DFT results

Calculations on Ir₃SiZn₂ [No. 65] with r²SCAN yield a bulk modulus of 250 GPa.
Calculations on CuCdF4 [P21/c] with r2SCAN+U yield a bulk modulus of 63 GPa.
Calculations on B₂FeLi₃O₆ [No. 14] with r2SCAN+U yield a bulk modulus of 98 GPa.
Calculations on AlP₃Si [No. 62] with r²SCAN yield a bulk modulus of 92 GPa.
With r²SCAN, we obtain for Al₅Sb₃Te₃ [No. 25] a bulk modulus of 39 GPa.
With r²SCAN, we obtain for Al₂BeN₄Si [No. 31] a bulk modulus of 218 GPa.
With r²SCAN, we obtain for C₃TiV₂ [No. 71] a bulk modulus of 302 GPa.
With r²SCAN, we obtain for ScHf4NbSi4 [P4/m] a bulk modulus of 148 GPa.
Calculations on Fe₂Ni₇ [No. 162] with r²SCAN yield a bulk modulus of 207 GPa.
With r²SCAN, we obtain for AuLiS [No. 70] a bulk modulus of 43 GPa.
Calculations on LiSbSr [No. 62] with r²SCAN yield a bulk modulus of 36 GPa.
Calculations on MnFeAl [P63/mmc] with r²SCAN yield a bulk modulus of 136 GPa.